DFT results

With RPBE, we obtain for As at the Σ19 (116)[1-10] symmetric tilt grain boundary in bcc Mo (A = 0.61 nm² per solute) (remark: only its sign in r2SCAN was checked against measurements) a Rice-Wang embrittlement energy per solute atom, signed negative for embrittlers and positive for cohesion enhancers, solute not redistributed after cleavage of -1.28 eV.
Calculations on Ta_Ir at the Σ3 (112)[1-10] STGB in CsCl-type IrAl (A = 0.88 nm² per solute) with PBEsol (remark: not checked against measurements) yield a Rice-Wang embrittlement energy per solute atom, signed negative for embrittlers and positive for cohesion enhancers, solute not redistributed after cleavage of -0.32 eV.
Calculations on Si-site W at the commensurate tetragonal MoSi2(110)/TiN(111) heterointerface, Ti-terminated on the TiN side (area per solute 0.71 nm², supercell with 4:9 surface cells, rotation angle 0.1°, in-plane strains in TiN of 0.9% and 0.6%) with RPBE (remark: the same calculation in r2SCAN missed its lab check; an idealized interface, with no sites tried inside the TiN; the conductor would break within itself first) yield a Rice-Wang strengthening energy per solute atom (positive = strengthening, negative = embrittling), solute remaining on the TiN surface of 2.10 eV.
With RPBE, we obtain for interfacial Ge in the Ru(0001)/N-TiN(111) coincidence interface (N-terminated TiN) (area per solute 1.01 nm², supercell with 16:13 surface cells, rotation angle 13.9°, in-plane strains in TiN of 0.3% and 0.3%) (remark: the same calculation in r2SCAN missed its lab check; an idealized interface, with no sites tried inside the TiN) a Rice-Wang strengthening energy per solute atom (positive = strengthening, negative = embrittling), solute remaining on the TiN surface of -1.17 eV.
Calculations on Nb at the coincidence interface of Ru(0001) with Ta-terminated WC-type TaN(0001) (one solute atom per 1.01 nm², matched at 16:13 surface cells, rotated by 13.9°, TaN strained by 2.2% and 2.2%) with RPBE (remark: the same calculation in r2SCAN missed its lab check; an idealized interface, with no sites tried inside the TaN; the conductor would break within itself first) yield a Rice-Wang strengthening energy per solute atom (positive = strengthening, negative = embrittling), solute remaining on the TaN surface of 1.28 eV.
Calculations on Ge at the hcp Ru Σ13 (31-40)[0001] symmetric tilt boundary (A = 0.83 nm² per solute) with r2SCAN (remark: only its sign was checked against measurements; the host has moments that may be an artifact) yield a Rice-Wang embrittlement energy per solute atom, signed negative for embrittlers and positive for cohesion enhancers, solute not redistributed after cleavage of -0.99 eV and a Δ(2γ_int), solute left at its as-cleaved site of -0.19 J m-2.
With RPBE, we obtain for silver substituting for copper at the (211) twin boundary in θ-CuAl2 (A = 0.74 nm² per solute) (remark: not checked against measurements) a Rice-Wang strengthening energy per solute atom (positive = strengthening, negative = embrittling), solute in its most stable site on either fracture surface of -0.64 eV.
With RPBE, we obtain for the fcc Cu Σ7(111) twist GB with a solute Si atom (A = 1.16 nm² per solute) (remark: only its sign in r2SCAN was checked against measurements) a Rice-Wang strengthening energy per solute atom (positive = strengthening, negative = embrittling), solute in its most stable site on either fracture surface of -0.23 eV.
With RPBE, we obtain for Mo at the Σ9 (221)[1-10] symmetric tilt grain boundary in fcc Ir (one solute atom per 0.89 nm²) (remark: only its sign in r2SCAN was checked against measurements) a Rice-Wang strengthening energy per solute atom (positive = strengthening, negative = embrittling), solute in its most stable site on either fracture surface of -0.19 eV.
Calculations on fluorine at the coincidence-lattice interface of iridium (111) with the nitrogen-terminated (0001) face of WC-type TaN (area per solute 1.02 nm², supercell with 16:13 surface cells, rotation angle 13.9°, in-plane strains in TaN of 2.7% and 2.7%) with r2SCAN (remark: this method missed its lab check; an idealized interface, with no sites tried inside the TaN; the fracture surfaces are metastable; the host has moments that may be an artifact) yield a Rice-Wang strengthening energy per solute atom (positive = strengthening, negative = embrittling), solute remaining on the Ir surface of -1.09 eV and a Δ(2γ_int), solute on the Ir fracture surface of -0.17 J m-2.
Calculations on Mn substituting for Ni at the coincidence interface of Si-terminated NiSi2(111) with O-terminated α-quartz SiO2(0001) (one solute atom per 0.88 nm², matched at 7:4 surface cells, rotated by 19.1°, SiO2 strained by 2.4% and 2.4%) with r2SCAN (remark: this method missed its lab check; an idealized interface, with no sites tried inside the SiO2; the partner has distorted; the conductor would break within itself first; the bare oxygen-rich face may have a lower form) yield a Rice-Wang strengthening energy per solute atom (positive = strengthening, negative = embrittling), solute remaining on the NiSi2 surface of -0.69 eV and a shift in the work of separation per unit interface area due to segregation, for cleavage leaving the solute on NiSi2 of -0.13 J m-2.
With r2SCAN, we obtain for Cl at the fcc Au Σ5 (210)[001] symmetric tilt GB (A = 0.76 nm² per solute) (remark: only its sign was checked against measurements) a Rice-Wang strengthening energy per solute atom (positive = strengthening, negative = embrittling), solute in its most stable site on either fracture surface of -1.74 eV and a change in ideal work of separation per area, solute in its most stable free-surface site on either side of -0.37 J m-2.